First-principles data

At the DFT (r2SCAN) level, pseudocubic cadmium indium selenide (biaxially strained by +1% in the (001) plane, cell otherwise fixed) shows an average nearest-neighbor distance of 2.628 Å, a shortest Cd–neighbor distance in the first coordination shell of 2.670 Å and a distance from Cd to its farthest first-shell neighbor of 2.670 Å. According to DFT (PBE), Cu<sub>2</sub>MnGeS<sub>4</sub> (Pmn2<sub>1</sub>, No. 31) ([001]–[100] shear strain: +3%) has an average nearest-neighbor distance of 2.297 Å, a shortest Cu–neighbor distance in the first coordination shell of 2.299 Å and a distance from Cu to its farthest first-shell neighbor of 2.331 Å. At the DFT (PBE) level, lutetium(III) phosphate (I4<sub>1</sub>/amd, No. 141) (at the lattice parameters of LaPO<sub>4</sub>) shows an average nearest-neighbor distance of 1.735 Å and an average distance from the Lu site to its 8 nearest neighbors of 2.484 Å. At the DFT (PBE) level, ZrSnO<sub>4</sub> (P2<sub>1</sub>, No. 4) (at the lattice parameters of GeSnO<sub>4</sub>) shows an average nearest-neighbor distance of 1.970 Å and an average distance from the Zr site to its 4 nearest neighbors of 1.982 Å. According to DFT (PBEsol), LaY<sub>2</sub>AlO<sub>6</sub> (P3m1, No. 156) (at the lattice parameters of LaY<sub>2</sub>ScO<sub>6</sub>) has an average nearest-neighbor distance of 2.197 Å and an average distance from the Al site to its 4 nearest neighbors of 2.057 Å. At the DFT (PBEsol) level, Ba3HfSnO7 (I4mm) (on the lattice of Sr3HfSnO7) shows an average nearest-neighbor distance of 2.164 Å and an avg. 1NN shell distance (Ba site) of 2.800 Å. At the PBE+D3(BJ) level, TeSe<sub>11</sub> (C2, No. 5) (biaxially strained by +2.4% in the (001) plane, cell otherwise fixed) shows an average nearest-neighbor distance of 2.455 Å, a shortest Se–neighbor distance in the first coordination shell of 2.429 Å and a distance from Se to its farthest first-shell neighbor of 2.623 Å. At the DFT (r2SCAN) level, a 2D sheet of Cd<sub>3</sub>Pb<sub>2</sub>SiCl<sub>18</sub> shows an average nearest-neighbor distance of 2.469 Å, a distance between the outermost atomic planes of 3.031 Å, a unit-cell edge length a of 11.29 Å and an average distance from the Cd site to its 6 nearest neighbors of 2.638 Å.